First-principles data

With r2SCAN, we obtain for Cr₃FePd₁₂ (space group P4/mmm, no. 123) an electric field gradient (EFG) V_zz at iron nuclei of -1.09 ×10²¹ V/m² and an electric field gradient asymmetry η at the iron nucleus of 0.00. With r2SCAN, we obtain for Sc3Mg6Ag (space group P21/m) an electric field gradient (EFG) V_zz at silver nuclei of -3.15 ×10²¹ V/m² and an electric field gradient asymmetry η at the silver nucleus of 0.50. Calculations on Sc2FeRhGa4 (space group Amm2) with r2SCAN yield an electric field gradient (EFG) V_zz at iron nuclei of 4.14 ×10²¹ V/m², an electric field gradient asymmetry η at the iron nucleus of 0.47, an electric field gradient (EFG) V_zz at rhodium nuclei of 6.24 ×10²¹ V/m² and an electric field gradient asymmetry η at the rhodium nucleus of 0.25. Calculations on Ca₄BiSbI₂ (space group P2/m, no. 10) with r2SCAN+rVV10 yield an electric field gradient (EFG) V_zz at bismuth nuclei of 11.2 ×10²¹ V/m², an electric field gradient asymmetry η at the bismuth nucleus of 0.13, an absolute value of the nuclear quadrupole coupling constant of bismuth of 115 MHz, a highest zero-field quadrupole resonance frequency of the Bi nuclei of 19.1 MHz, an electric field gradient (EFG) V_zz at antimony nuclei of 5.15 ×10²¹ V/m² and an electric field gradient asymmetry η at the antimony nucleus of 0.13. Calculations on Sc₂Ru (space group I4/mmm, no. 139) with r2SCAN yield an electric field gradient (EFG) V_zz at scandium nuclei of 1.09 ×10²¹ V/m², an electric field gradient asymmetry η at the scandium nucleus of 0.00, an absolute value of the nuclear quadrupole coupling constant of scandium of 5.78 MHz, a highest zero-field quadrupole resonance frequency of the Sc nuclei of 1.24 MHz, an electric field gradient (EFG) V_zz at ruthenium nuclei of 4.96 ×10²¹ V/m² and an electric field gradient asymmetry η at the ruthenium nucleus of 0.00. With r2SCAN+U, we obtain for NiPuF₆ (space group R3̄, no. 148) an electric field gradient (EFG) V_zz at nickel nuclei of -0.28 ×10²¹ V/m², an electric field gradient asymmetry η at the nickel nucleus of 0.00, an absolute value of the nuclear quadrupole coupling constant of nickel of 1.10 MHz, a highest zero-field quadrupole resonance frequency of the Ni nuclei of 0.549 MHz, an electric field gradient (EFG) V_zz at fluorine nuclei of 7.39 ×10²¹ V/m² and an electric field gradient asymmetry η at the fluorine nucleus of 0.29. Calculations on ZnCoAl₄O₈ (space group F4̄3m, no. 216) with r2SCAN+U yield an electric field gradient (EFG) V_zz at zinc nuclei of 0.00 ×10²¹ V/m², an electric field gradient (EFG) V_zz at cobalt nuclei of 0.009 ×10²¹ V/m², an electric field gradient asymmetry η at the cobalt nucleus of 0.00, an absolute value of the nuclear quadrupole coupling constant of cobalt of 0.091 MHz, a highest zero-field quadrupole resonance frequency of the Co nuclei of 0.020 MHz and an electric field gradient (EFG) V_zz at aluminum nuclei of -0.93 ×10²¹ V/m². Calculations on KCoAlCl₆ (space group C2, no. 5) with r2SCAN+U+rVV10 yield an electric field gradient (EFG) V_zz at potassium nuclei of -1.40 ×10²¹ V/m², an electric field gradient asymmetry η at the potassium nucleus of 0.00, an absolute value of the nuclear quadrupole coupling constant of potassium of 2.04 MHz, a highest zero-field quadrupole resonance frequency of the K nuclei of 1.02 MHz, an electric field gradient (EFG) V_zz at cobalt nuclei of 8.60 ×10²¹ V/m² and an electric field gradient asymmetry η at the cobalt nucleus of 0.09.